Computed values

Q: What does HSE06 give for Ca on Ga's site next to interstitial Li in wurtzite GaN [P63mc] (charge +1, spin 1/2, about Cs symmetry, nucleus: Ca with 5 N at 2.17 to 2.88 Å and 1 Li at 2.47 Å, part of the defect, 2.17 Å from the atom with the most spin) (remark: the isotropic part lacks core polarization)?
A: The principal ⁴³Ca hyperfine coupling smallest in magnitude is -11.3 MHz, the ⁴³Ca principal hyperfine constant A<sub>2</sub> (middle in magnitude) is -11.4 MHz and the largest principal ⁴³Ca hyperfine interaction constant by absolute value is -37.7 MHz.